Computed values

Task: estimate the PBEsol ΔSCF on r2SCAN+rVV10 geometries result for a Cl atom (in Cl3Hf; bonded to Hf, and to Y of the surface; one of 2 alike) of reacted HfCl4 (split into Cl3Hf (on O and Y) and Cl (on Y)) on OH-terminated bixbyite Y2O3(111) with a bridging OH density of 3.1 nm⁻² (coverage 0.52 × 10¹⁴ cm⁻²) (remark: not checked against measurements; other products may be lower).
Answer: Cl 2p3/2 binding energy minus that of Cl bonded to Hf in gaseous HfCl4 -3.98 eV

Q: What does PBEsol ΔSCF on r2SCAN+rVV10 geometries give for a Cl atom (in Cl2HSi; bonded to Si) of reacted SiHCl3 (split into Cl2HSi (on Ga and N) and Cl (on Ga)) on clean GaN(10-10) surface (coverage 1.01 × 10¹⁴ cm⁻²) (remark: not checked against measurements; other products may be lower)?
A: The Cl 2p3/2 binding energy minus that of Cl bonded to Si in gaseous SiHCl3 is -1.73 eV.

Q: What does PBEsol ΔSCF on r2SCAN+rVV10 geometries give for a Cl atom (bonded to Ta; one of 5 alike) of intact adsorbed TaCl5 on bare GaAs(110) (coverage 0.74 per nm²) (remark: not checked against measurements; less sure, as electrons probably drifted into a level that the hole pulls down)?
A: The EB(Cl 2p3/2) minus mean EB of the 5 Cl bonded to Ta in gaseous TaCl5 is -2.03 eV.

Q: What does HSE06 ΔSCF on r2SCAN+rVV10 geometries give for a Cl atom (bonded to Hf; Cl-Hf 2.41 Å) of intact adsorbed HfCl4 on wurtzite ZnO(10-10) fluorinated to 11.9 F/nm² (coverage 0.75 × 10¹⁴ cm⁻²) (remark: not checked against measurements; the surface is metastable, as it has a lower form; at best metastable, as a reacted form is lower; a bond of the surface opens)?
A: The Cl 2p3/2 binding energy minus that of Cl bonded to Hf in gaseous HfCl4 is -0.38 eV.

Task: estimate the HSE06 ΔSCF on r2SCAN+rVV10 geometries result for a Cl atom (bonded to Al) of intact adsorbed AlCl3 on AlN(10-10), with one NH2 on each top Al and one H on each top N (coverage 1.08 per nm²) (remark: not checked against measurements).
Answer: Cl 2p3/2 binding energy minus that of Cl bonded to Al in gaseous AlCl3 -4.27 eV

Q: What does PBEsol ΔSCF on r2SCAN+rVV10 geometries give for a Cl atom (bonded to 3 W of the surface; one of 3 alike) of the adsorbed product of the step TiCl2* → TiCl* + Cl* (earlier: TiCl4 dissociates at its bond to Cl, then the fragment gives Cl to the face) on bare W(110) surface (coverage 0.88 × 10¹⁴ cm⁻²) (remark: not checked against measurements; the product may have lower forms)?
A: The ΔBE(Cl 2p3/2) vs. Cl bonded to Ti in TiCl4(g) (adsorbate-free surface work function Φ added) is -1.47 eV.

Task: estimate the r2SCAN ΔSCF on r2SCAN+rVV10 geometries result for a Cl atom (bonded to 2 F, and to O of the surface) of intact adsorbed ClF3 on (001)-oriented anatase TiO2 after surface hydroxylation (4.7 × 10¹⁴ terminal OH groups/cm²) (coverage 0.78 × 10¹⁴ cm⁻²) (remark: not checked against measurements; the real surface's full reconstruction is left out; partly dissociated, with a bond stretched by over 18%; less sure, as electrons probably drifted into a level that the hole pulls down; functionals disagree widely).
Answer: Cl 2p3/2 binding energy shift relative to Cl bonded to 3 F in gas-phase ClF3 -3.96 eV and electronic relaxation part of the chlorine 2p3/2 XPS shift, referenced to Cl attached to 3 F in ClF3 vapour -3.52 eV

Task: estimate the r2SCAN ΔSCF on r2SCAN+rVV10 geometries result for a Cl atom (in AlCl2; bonded to Al) of the adsorbed product of the step O-H* + AlCl3 → O-AlCl2* + HCl on hydroxylated (001) surface of monoclinic ZrO2 with 7.5 bridging OH groups per nm² (coverage 0.93 × 10¹⁴ cm⁻²) (remark: not checked against measurements; the product may have lower forms).
Answer: Cl 2p3/2 binding energy minus that of Cl bonded to Al in gaseous AlCl3 -3.04 eV, initial-state contribution to the chlorine 2p3/2 chemical shift from chlorine bonded to aluminum in AlCl3 vapour -1.92 eV and final-state contribution to the Cl 2p3/2 core-level shift relative to Cl bonded to Al in gas-phase AlCl3 -1.12 eV

Task: estimate the PBEsol ΔSCF on r2SCAN+rVV10 geometries result for a Cl atom (in Cl3Si; bonded to Si, and to Hf of the surface) of reacted SiCl4 (split into Cl3Si (on Hf and O) and Cl (on Hf)) on fluorinated monoclinic HfO2(001) with 7.6 × 10¹⁴ bridging F atoms/cm² (coverage 0.95 × 10¹⁴ cm⁻²) (remark: not checked against measurements; one of several forms of this termination; the surface is metastable, as it has a lower form; other products may be lower).
Answer: Cl 2p3/2 binding energy minus that of Cl bonded to Si in gaseous SiCl4 -0.94 eV

Q: What does RPBE ΔSCF on r2SCAN+rVV10 geometries give for a Cl atom (bonded to 3 Cu of the surface) of the adsorbed product of the step TaCl5 → TaCl4* + Cl* on bare Cu(111) surface (coverage 1.14 × 10¹⁴ cm⁻²) (remark: not checked against measurements; the product may have lower forms)?
A: The ΔEB(Cl 2p3/2) + Φ(adsorbate-free surface), relative to the average over 5 Cl bonded to Ta in gaseous TaCl5 is -2.90 eV.

Task: estimate the PBEsol ΔSCF on r2SCAN+rVV10 geometries result for a Cl atom (in CH3AlCl; bonded to Al, and to Si of the surface) of reacted AlMe2Cl (split into CH3AlCl (on Si) and CH3 (on Si)) on bare Si(111), with adatoms and rest atoms (2×2) (coverage 0.65 × 10¹⁴ cm⁻²) (remark: not checked against measurements; the real surface's full reconstruction is left out; other products may be lower).
Answer: core-level Cl 2p3/2 binding-energy shift relative to Cl bonded to Al in gaseous AlMe2Cl -0.74 eV

Task: estimate the HSE06 ΔSCF on r2SCAN+rVV10 geometries result for a Cl atom (bonded to Zr; one of 4 alike) of intact adsorbed ZrCl4 on β-Si3N4(0001) surface with 6.0 F and 6.0 NH per nm² (coverage 0.67 × 10¹⁴ cm⁻²) (remark: not checked against measurements).
Answer: Cl 2p3/2 binding energy minus that of Cl bonded to Zr in gaseous ZrCl4 -1.40 eV

Q: What does PBEsol ΔSCF on r2SCAN+rVV10 geometries give for a Cl atom (in ClF; bonded to F, and to La of the surface) of reacted ClF3 (split into ClF (on La) and 2 × F (on La)) on bare (0001)-oriented slab of hexagonal La2O3 (coverage 0.83 × 10¹⁴ cm⁻²) (remark: not checked against measurements; other products may be lower; a little less sure, as it converged slowly)?
A: The Cl 2p3/2 binding energy shift relative to Cl bonded to 3 F in gas-phase ClF3 is -7.43 eV.

Q: What does PBEsol ΔSCF on r2SCAN+rVV10 geometries give for a Cl atom (in BCl2; bonded to B, and to Si of the surface) of reacted BCl3 (split into BCl2 (on C and Si) and Cl (on Si)) on 4H-SiC (11-20), clean (coverage 0.93 × 10¹⁴ cm⁻²) (remark: not checked against measurements; other products may be lower)?
A: The Cl 2p3/2 binding energy minus that of Cl bonded to B in gaseous BCl3 is -0.65 eV.

Q: What does PBEsol ΔSCF on r2SCAN+rVV10 geometries give for a Cl atom (bonded to 3 Ta of the surface) of the adsorbed product of the step HfCl4 → HfCl3* + Cl* on bare Ta(110) surface (coverage 0.81 × 10¹⁴ cm⁻²) (remark: not checked against measurements; the product may have lower forms)?
A: The ΔBE(Cl 2p3/2) vs. Cl bonded to Hf in HfCl4(g) (adsorbate-free surface work function Φ added) is -1.49 eV.

Task: estimate the RPBE ΔSCF on r2SCAN+rVV10 geometries result for a Cl atom (bonded to Hf, and to 2 Mo of the surface) of intact adsorbed HfCp2Cl2 on Mo(110)-(2×1) with 0.5 ML of O in threefold hollow sites (coverage 0.89 × 10¹⁴ cm⁻²) (remark: not checked against measurements).
Answer: core-level Cl 2p3/2 binding-energy shift (relative to Cl bonded to Hf in gaseous HfCp2Cl2, after adding the adsorbate-free surface's work function) -0.27 eV

Task: estimate the PBEsol ΔSCF on r2SCAN+rVV10 geometries result for a Cl atom (in a molecule with no bond to the surface; bonded to Si; one of 6 alike) of intact adsorbed Si2Cl6 on bare Ir(111) surface (coverage 0.98 × 10¹⁴ cm⁻²) (remark: not checked against measurements; at best metastable, as a reacted form is lower).
Answer: ΔBE(Cl 2p3/2) vs. Cl bonded to Si in Si2Cl6(g) (adsorbate-free surface work function Φ added) -1.10 eV

Task: estimate the HSE06 ΔSCF on r2SCAN+rVV10 geometries result for a Cl atom (bonded to Mo, and to Si of the surface) of intact adsorbed MoO2Cl2 on clean Si0.5Ge0.5(100)-p(2×2) with buckled dimers (coverage 0.82 × 10¹⁴ cm⁻²) (remark: not checked against measurements; one random arrangement of the alloy; at best metastable, as a reacted form is lower; less sure, as electrons probably drifted into a level that the hole pulls down).
Answer: Cl 2p3/2 binding energy minus that of Cl bonded to Mo in gaseous MoO2Cl2 -2.04 eV

Task: estimate the PBEsol ΔSCF on r2SCAN+rVV10 geometries result for a Cl atom (bonded to Ta, and to Rh of the surface; one of 2 alike) of intact adsorbed TaCl5 on bare Rh(111) surface (coverage 1.01 × 10¹⁴ cm⁻²) (remark: not checked against measurements).
Answer: ΔEB(Cl 2p3/2) + Φ(adsorbate-free surface), relative to the average over 5 Cl bonded to Ta in gaseous TaCl5 -1.85 eV

Task: estimate the r2SCAN ΔSCF on r2SCAN+rVV10 geometries result for a Cl atom (in C2H6ClSi; bonded to Si) of reacted SiMe3Cl (split into C2H6ClSi (on C) and CH3 (on C)) on bare diamond(100), with symmetric dimers (2×1) (coverage 0.99 × 10¹⁴ cm⁻²) (remark: not checked against measurements; other products may be lower).
Answer: ΔBE(Cl 2p3/2) relative to gas-phase (CH3)3SiCl (Cl bonded to Si) -0.53 eV, initial-state part of the Cl 2p3/2 shift (relative to Cl bonded to Si in gaseous SiMe3Cl) 1.07 eV and final-state (screening) part of the Cl 2p3/2 shift (relative to Cl bonded to Si in gaseous SiMe3Cl) -1.60 eV

Task: estimate the r2SCAN ΔSCF on r2SCAN+rVV10 geometries result for a Cl atom (in Cl4W; bonded to W, and to Ni of the surface; Cl-W 2.35 Å, Cl-surface Ni 2.43 Å) of reacted WCl5 (split into Cl4W (on Ni and Si) and Cl (on Si)) on clean NiSi(010) (Pnma setting, b the shortest axis) (coverage 0.89 × 10¹⁴ cm⁻²) (remark: not checked against measurements; the thin slab distorts; the surface is metastable, as it has a lower form; other products may be lower).
Answer: ΔBE(Cl 2p3/2) vs. Cl bonded to H in HCl(g) (adsorbate-free surface work function Φ added) -4.12 eV, Cl 2p3/2 BE shift, initial-state part (adsorbate-free surface WF added, reference: Cl bonded to H in gas-phase HCl) 0.04 eV and Cl 2p3/2 BE shift due to final-state effects, referenced to Cl bound to H in HCl vapor (WF of the adsorbate-free surface added to the BE) -4.16 eV

Task: estimate the PBEsol ΔSCF on r2SCAN+rVV10 geometries result for a Cl atom (bonded to Mo; Cl-Mo 2.42 Å) of intact adsorbed MoO2Cl2 on clean InP(110) surface (coverage 0.68 × 10¹⁴ cm⁻²) (remark: not checked against measurements; less sure, as electrons probably drifted into a level that the hole pulls down).
Answer: Cl 2p3/2 binding energy minus that of Cl bonded to Mo in gaseous MoO2Cl2 -3.46 eV